We ran PBE+D3(BJ) on hexagonal W3ReS8 [No. 187] (at p = 0.5 GPa) and found that its a is 3.147 Å, its cell length c is 23.95 Å, its density is 8.033 g/cc, its nearest-neighbor distance averaged over all atoms is 2.403 Å and its average nearest-neighbor distance at the 6-coordinate W site is 2.406 Å.